Calculated properties

Calculations on BaSr5N3H3 in P31m with WC (remark: doubtful: it includes the strain energy of another functional's geometry) yield a formation energy referenced to the P-3m1 phases of Ba2NH and Sr2NH of 2.598 meV per atom.